DFT results

| Crystal | Space group | Case | Theory | Remark | Result |
|---|---|---|---|---|---|
| ordered W0.5Mo0.5Te2 | - | Ta substitutional on W in a sheet, 1 in 6 | DFT (r2SCAN) | - | a-axis lattice constant 3.571 angstrom; lattice constant b 6.185 angstrom; z_max − z_min of the atomic positions 3.635 angstrom; avg. dopant–NN distance (6 neighbors) 2.772 angstrom; ΔA_atom/A_atom 0.468 % |
| ZnHg5SeTe5 | P1 | neutral Hg monovacancy (site 2 of 5), 36-atom cell | optB88-vdW | - | calculated highest occupied to lowest unoccupied eigenvalue gap 0.000 eV |
| V3Ta4 | P6/mmm | neutral Ta monovacancy (14-fold site), 28-atom cell | hybrid DFT (HSE06) | - | density of electronic states g(E) within roughly 0.4 eV on either side of the Fermi level 0.745 states/eV per atom |
| FeMoV2 | P4/mmm | neutral vanadium monovacancy, 32-atom cell, from the pure elements | hybrid DFT (HSE06) | doubtful: it includes the strain energy of another functional's geometry | E_form 4.03 eV |
| AlCo2Zr2 | P4/mbm | neutral O interstitial, 30-atom cell | hybrid DFT (HSE06) | - | density of electronic states g(E) within roughly 0.4 eV on either side of the Fermi level 0.570 states/eV per atom |
| In7CdSe8 | Pm | middle pair | r2SCAN+D4 | - | E_int of the pair (< 0 for attraction) 0.129 eV |
| SnMnF6 | P-1 | Cu substitutional on Mn, 1 in 4 | BEEF-vdW | - | cell spin magnetic moment 4.076 μB; largest atomic spin magnetic moment 4.566 μB |
| LaNaRb2F6(100) surface | I4/m | 12.7 Å film | hybrid DFT (HSE06) | - | valence band maximum below the vacuum level 7.81 eV |
| Ti6AlAs2 | P-62m | Cd substituting for Al, 25% Cd | v2-sregTM | - | density of electronic states g(E) within roughly 0.4 eV on either side of the Fermi level 0.707 states/eV per atom |
| NiCs2Br5(100) surface | I4mm | 7.5 Å film | HISS | - | conduction band minimum below the vacuum level 5.89 eV |
| SnCuNb2 | P4/mmm | neutral Cu monovacancy, 32-atom cell | HISS | - | density of electronic states g(E) within roughly 0.4 eV on either side of the Fermi level 0.354 states/eV per atom |
| Pt6VTa | P4/mmm | - | DFT (LDA) | - | density of electronic states g(E) within roughly 0.4 eV on either side of the Fermi level 0.822 states/eV per atom; spin polarization near EF 70.04 %; largest atomic spin magnetic moment 1.815 μB |
| La6Pd9Au3Si2Sb10 | P2 | far pair | DFT (r2SCAN) | - | density of electronic states g(E) within roughly 0.4 eV on either side of the Fermi level 0.344 states/eV per atom |
| Co4Pt5Ni | P4/mmm | - | hybrid DFT (HSE06) | - | calculated electronic band gap 0.00 eV |
| CoIr3(11-20) surface | P-6m2 | 4.0 Å film | hybrid DFT (HSE06) | doubtful | work function φ 4.75 eV |
| hexagonal LaPO4 | - | neutral Cu interstitial, 36-atom cell | DFT (LDA) | - | cell spin magnetic moment 1 μB; largest atomic spin magnetic moment 0.710 μB |
| CrPS3Te | - | Zn substitutional on Cr in a sheet, 1 in 6 | DFT-PBEsol | - | valence band maximum below the vacuum level 5.50 eV |
| GaMn2W | P4/mmm | - | DFT-PBEsol | - | calculated electronic band gap 0.00 eV |
| NbV4W5 | P4/mmm | (110) surface, 8.7 Å film | r2SCAN+SOC | - | density of electronic states g(E) within roughly 0.2 eV on either side of the Fermi level 0.863 states/eV per atom |
| WBi2O6 | Aea2 | - | hybrid DFT (HSE06) | - | calculated electronic band gap 3.07 eV |
| Fe3PtNi4 | I4/mmm | neutral Ni-on-Pt antisite, 32-atom cell | DFT (r2SCAN) | - | density of electronic states g(E) within roughly 0.4 eV on either side of the Fermi level 0.611 states/eV per atom; spin polarization near EF -56.04 %; cell spin magnetic moment 50.64 μB; largest atomic spin magnetic moment 3.186 μB |
| Cu3Pt | Pm-3m | - | PET-MAD-S 1.6 (machine-learned potential) | - | V/N 12.5 Å³ per atom |
| Rh2B(001) surface | Pnnm | 4.7 Å film | DFT-PBEsol | - | density of electronic states g(E) within roughly 0.2 eV on either side of the Fermi level 1.518 states/eV per atom |
| Mg6Ba2SiGe2 | Amm2 | - | SevenNet-l3i5 (machine-learned potential) | - | Voigt–Reuss–Hill shear modulus 17.58 GPa; VRH Young's modulus 45.40 GPa; maximum zone-centre phonon frequency ω_max of the modelled cell 238.4 cm⁻¹; ΔE_mix vs. P-62m Ba2Mg6Ge3 and P-62m Ba2Mg6Si3 1.243 meV atom⁻¹; polycrystalline Poisson's ratio ν (Hill average) 0.291; longitudinal acoustic velocity (polycrystalline average) 4.230 km s⁻¹ |